* CaBiSeS (R3m): HSE12s density of states within about 0.2 eV of the Fermi level 0.487 states/eV per atom, mean Fermi velocity 4.567 10⁵ m/s
* Co4AgAl5 (P4/mmm): LDA (remark: doubtful) density of states within about 0.2 eV of the Fermi level 0.506 states/eV per atom
* trigonal As2Au2BaPb (P-3m1), +1.6% biaxial strain in the (11-20) plane, other dimensions held: LDA density of states within about 0.2 eV of the Fermi level 0.175 states/eV per atom
* monoclinic SSeV (Cm): rev-vdW-DF2 density of states within about 0.2 eV of the Fermi level 0.585 states/eV per atom, spin polarisation near the Fermi level -35.09 %, largest spin moment on one atom 0.715 μB
* monoclinic EuMg5 (C2/m): HSE06 density of states within about 0.2 eV of the Fermi level 0.422 states/eV per atom, spin polarisation near the Fermi level 12.67 %, largest spin moment on one atom 7.148 μB, energy relative to the P6/mmm structure 68.09 meV/atom
* orthorhombic Nb2SnW3 (Cmmm), on the lattice of V2W3Sn: GGA-PBEsol density of states within about 0.2 eV of the Fermi level 0.546 states/eV per atom
* Nb5V2 (I4/mmm): WC density of states within about 0.2 eV of the Fermi level 1.546 states/eV per atom
* orthorhombic AlCuF5 (Immm): optB88-vdW density of states within about 0.2 eV of the Fermi level 0.186 states/eV per atom, spin polarisation near the Fermi level -99.96 %, largest spin moment on one atom 0.764 μB
* GeBi2Se2Te2 (R-3m): r²SCAN density of states within about 0.2 eV of the Fermi level 0.399 states/eV per atom
* orthorhombic Al3Ti2W (Amm2), +1.2% uniaxial strain along [001]: rSCAN density of states within about 0.2 eV of the Fermi level 0.636 states/eV per atom
* rhombohedral AlPt (R-3m), on the lattice of PtCu: OFR2 density of states within about 0.2 eV of the Fermi level 0.342 states/eV per atom, mean Fermi velocity 7.777 10⁵ m/s
* CrMoN2 (P4/mmm), at 6 GPa: PBEsol+SOC density of states within about 0.2 eV of the Fermi level 0.725 states/eV per atom, largest spin moment on one atom 2.202 μB, largest orbital moment on one atom, in size 0.035 μB
* tetragonal Pd2W3 (I4/mmm), +2% biaxial strain in the (110) plane: LDA density of states within about 0.2 eV of the Fermi level 0.783 states/eV per atom
* MnFe4Co3 (Pmm2): GGA-PBEsol (remark: doubtful) density of states within about 0.2 eV of the Fermi level 1.279 states/eV per atom, spin polarisation near the Fermi level 19.80 %, largest spin moment on one atom 2.072 μB
* cubic CrF6Sr (Fm-3m): LDA density of states within about 0.2 eV of the Fermi level 0.966 states/eV per atom, spin polarisation near the Fermi level 100 %, largest spin moment on one atom 1.566 μB
* orthorhombic Ru7Ti2 (Fmmm), +0.5% uniaxial strain along [001]: HSE12s density of states within about 0.2 eV of the Fermi level 0.802 states/eV per atom, energy relative to the unstrained cell 0.268 meV/atom, uniaxial stress, positive in tension 1.048 GPa
* BaHgIn (C2/m), on the lattice of BaZnIn: GGA-PBEsol density of states within about 0.2 eV of the Fermi level 0.690 states/eV per atom
* cubic PtTa (Pm-3m): HSE06 density of states within about 0.2 eV of the Fermi level 1.046 states/eV per atom, mean Fermi velocity 5.498 10⁵ m/s
* AlGa3AsSb3 (P3m1), -2% biaxial strain in the (0001) plane: GGA-PBEsol density of states within about 0.2 eV of the Fermi level 0.031 states/eV per atom, energy relative to the unstrained cell 9.341 meV/atom, mean in-plane stress, positive in tension -2.718 GPa
* CuAuSn (I4/mmm), +3% biaxial strain in the (001) plane, other dimensions held: GGA-PBEsol density of states within about 0.2 eV of the Fermi level 0.320 states/eV per atom, energy relative to the unstrained cell 19.40 meV/atom, mean in-plane stress, positive in tension 5.329 GPa
* La2Sc4As2S (Cm), -2.4% biaxial strain in the (001) plane, other dimensions held: GGA-PBEsol density of states within about 0.2 eV of the Fermi level 0.896 states/eV per atom, energy relative to the unstrained cell 12.62 meV/atom, mean in-plane stress, positive in tension -3.879 GPa
* tetragonal Al2GaMg (I-4m2): LDA density of states within about 0.2 eV of the Fermi level 0.360 states/eV per atom, mean Fermi velocity 12.54 10⁵ m/s
* MoRu5Si4 (P4/mmm): GGA-PBEsol (remark: doubtful) density of states within about 0.2 eV of the Fermi level 0.267 states/eV per atom
* rhombohedral HfN2Ti (R-3m), at 8 GPa: HSE06 density of states within about 0.2 eV of the Fermi level 0.297 states/eV per atom, mean Fermi velocity 8.210 10⁵ m/s